| formula | space group | system | functional | remark | result |
|---|---|---|---|---|---|
| orthorhombic Cu₂GeSe₃ | - | Si_Cu, substituted fraction x = 1/10 | SG4 | doubtful: the average over energy may be far from the value at the Fermi level itself, and can even change the other way | density of states within about 0.4 eV of the Fermi level 0.200 states/eV per atom |
| ScGaAl4N6 | P3m1 | O substituting for N (site 2 of 6), 1 in 24 | GGA-PBEsol | - | substitution energy -0.91 eV |
| trigonal SnVS₃Te | P3m1, #156 | neutral S_Sn, supercell of 24 atoms | PBEsol+DMFT | - | largest lasting moment of a d shell in the paramagnet 1.224 μB; largest instantaneous moment of a d shell 2.129 μB |
| monoclinic Ge₂Bi₂Se₅ | Cm, #8 | (010) surface plane, film thickness 11.5 Å | TM | doubtful: it includes the strain energy of another functional's geometry | surface energy 0.19 J/m2 |
| monoclinic Cu₂Ir₂S₃O₃ | Cm, #8 | - | SevenNet-l3i5 (machine-learned potential) | - | energy of formation -0.32 eV/atom |
| cubic SnSO | P2₁3, #198 | - | vdW-DF3-opt1 | - | energy of mixing from SnO2 and SnS2 in the Pa-3 structure 73.85 meV/atom |
| tetragonal Co₂BaN₂ | I4/mcm, #140 | C_N, substituted fraction x = 1/12 | optB86b-vdW | - | density of states within about 0.4 eV of the Fermi level 0.351 states/eV per atom |
| tetragonal Zr₃GeO₈ | I4̄2m, #121 | As_Ge, substituted fraction x = 1/4 | HSE | - | substitution energy 3.44 eV |
| rhombohedral Sn₄SbP₂ | R3̄m, #166 | - | LDA | doubtful: it includes the strain energy of another functional's geometry | energy of formation -0.02 eV/atom |
| tetragonal Pd₅YSi | P4/mmm, #123 | neutral V_Pd (11-fold site), supercell of 28 atoms | r²SCAN-L | - | density of states within about 0.4 eV of the Fermi level 0.195 states/eV per atom |
| ZrGaAl | Pnma | neutral Zr interstitial, 24-atom cell | r²SCAN | - | largest shift of a host atom 2.453 Å |
| monoclinic ordered Ta₀.₄Nb₀.₆Ru | P2/m, #10 | Pb_Ta, substituted fraction x = 1/6 | TM | - | density of states within about 0.4 eV of the Fermi level 0.614 states/eV per atom |
| trigonal GaMnMoN | P3̄m1, #164 | neutral Mo_Mn, 32-atom supercell, referenced to the pure elements | LDA | doubtful: it includes the strain energy of another functional's geometry | defect formation energy 0.47 eV |
| LaYFe2CGe2 | Cm | neutral Ge vacancy (site 1 of 2), 28-atom cell | r²SCAN | doubtful | density of states within about 0.4 eV of the Fermi level 0.457 states/eV per atom; spin polarisation near the Fermi level -5.99 %; net spin moment of the cell 0.312 μB; largest spin moment on one atom 2.485 μB |
| orthorhombic Cu₅Pt₂Ge | Pbam, #55 | (100) surface plane, film thickness 13.1 Å | r²SCAN+rVV10+SOC | doubtful: it includes the strain energy of another functional's geometry | surface energy 2.08 J/m2 |
| cubic Cu₂YLa | Fm3̄m, #225 | (110) surface plane, film thickness 7.5 Å | HSE | doubtful | density of states within about 0.2 eV of the Fermi level 0.756 states/eV per atom |